First-principles data

MnNiRhSn in I-4m2 was studied in r2SCAN, where its NN Mn–Ni separation equals 2.68 Å, its NN Mn–Rh separation equals 2.68 Å and its NN Ni–Sn separation equals 2.68 Å.
SrLiCsI4 in No. 11 was studied in r2SCAN+rVV10, where its calculated lowest direct bandgap equals 4.20 eV and its calculated band-gap energy (incl. SOC) equals 3.93 eV.
Within r2SCAN, CsZn2In2F7 in R32 is found to have an atomic volume of 20.4 Å³ per atom.
Al2CuNi4 in No. 11 was studied in r2SCAN, where its bare Drude plasma energy equals 4.48 eV, its minimum Drude plasma frequency over polarization directions equals 4.41 eV, its energy of the lowest-lying plasmon equals 16.17 eV, its −ε_1/ε_2 at 633 nm equals 0.37, its solar absorptance of an opaque sample equals 36 % and its light transmittance τ_v of a 10 nm layer equals 28 %.
Within r2SCAN, Al18Ta2Mg3 in No. 227 is found to have a B_0 of 94 GPa.
Am2CrSbO7 in No. 74 was studied in r2SCAN+U, where its average electron effective mass equals 4.20 m₀.
Within r2SCAN+rVV10, KRb3Cs2Cl6 in No. 12 is found to have a magnitude of C_Q(K) of 0.639 MHz and a highest pure quadrupole resonance frequency of potassium of 0.331 MHz.
Within HSE06, Mn2SrBa4O9 in No. 150 is found to have a largest absolute integrated magnetization in any Mn atomic sphere of 2.65 μ_B.
Within r2SCAN+U, CoZnNa2F6 in No. 14 is found to have a calculated lowest direct bandgap of 4.00 eV.
Within r2SCAN, MnPd6As in P4/mmm is found to have an average interband ε₂ between 800 and 2500 nm of 48.
Within r2SCAN shifted to the HSE06 gap+SOC, Bi2SeO10Te2 in No. 15 is found to have a threshold energy for direct absorption of 1 per micrometer of 4.68 eV, a calculated absorption edge offset above E_g of 0.15 eV, a threshold energy for direct absorption of 10 per micrometer of 4.76 eV, a direct optical absorption coefficient α at λ = 589 nm of 0.00 per μm and a maximum theoretical PV efficiency for a 0.5-micrometer-thick absorber (direct absorption only) of 0.0 %.
CuGa(SO4)2 in C2/m was studied in r2SCAN, where its average electron effective mass equals 0.55 m₀.
AmCs4O5 in No. 79 was studied in r2SCAN, where its valence-band separation E_v1 − E_v2 within the VBM spin channel equals 0.00 eV.
Within r2SCAN+rVV10, Hg6As2ICl2 in No. 2 is found to have a plasma energy of 3.34 eV, an rms Fermi velocity ⟨v_F²⟩^(1/2) of 13.5 ×10⁵ m/s, a ρ·λ of 62.1 ×10⁻¹⁶ Ω m², a minimum plasma frequency of 0.53 eV, a largest principal value of ω_p of 5.67 eV and a resistivity–mean free path product along the best axis of 21.9 ×10⁻¹⁶ Ω m².
Within r2SCAN, monoclinic TaBiBa2O6 is found to have a principal component of the electric field gradient at the barium site of -5.28 ×10²¹ V/m², an EFG asymmetry parameter η at the Ba site of 0.69, a magnitude of C_Q(Ba) of 30.1 MHz, a highest pure quadrupole resonance frequency of barium of 16.2 MHz, a principal component of the electric field gradient at the bismuth site of -0.73 ×10²¹ V/m² and an EFG asymmetry parameter η at the Bi site of 0.98.
GaSbO3 in Cc was studied in r2SCAN, where its second-order elastic constant C46 equals -2.1 GPa.